The initial uptake of tetrakis(tert-butoxo)hafnium with no inhibitor on clean copper (111) versus OH-terminated amorphous InGaZnO4 (6.9 OH/nm²) (precursor gas at 10 Pa) was studied in transition-state theory on optB88-vdW//r2SCAN+rVV10 (no better than guessing on published processes) (remark: r2SCAN+rVV10 missed its lab check on sticking probabilities; first steps on ideal surfaces, not a film's selectivity; one patch of a glass that a learned potential made; the limits are for a further step that takes 1 s or no time; the slab has a lower form; this approach missed its lab check on selectivity; uptake on InGaZnO4 may be too high), where its lower limit of log10 r_uptake(Cu(111)) − log10 r_uptake(InGaZnO4) at 250 °C equals -4.0, its lower limit of log10 r_uptake(Cu(111)) − log10 r_uptake(InGaZnO4) at 350 °C equals -6.5, its upper limit of the log10 uptake-rate ratio Cu(111)/InGaZnO4 at 250 °C equals -1.0 and its upper limit of the log10 uptake-rate ratio Cu(111)/InGaZnO4 at 350 °C equals -2.1.